r2SCAN+rVV10 gives selenium on the oxygen site (Se(O)) in alpha-molybdenum trioxide (Pnma) (4c site, 1-fold coordinated by molybdenum, average site–Mo distance 1.67 Å) a closest selenium–oxygen distance, charge state +6 of 1.70 Å, a displacement of Se from the lattice site in charge state +6 of 1.21 Å, a closest selenium–oxygen distance, charge state +4 of 1.80 Å, a displacement of Se from the lattice site in charge state +4 of 0.59 Å, a closest selenium–oxygen distance, charge state +2 of 1.81 Å and a displacement of Se from the lattice site in charge state +2 of 0.47 Å.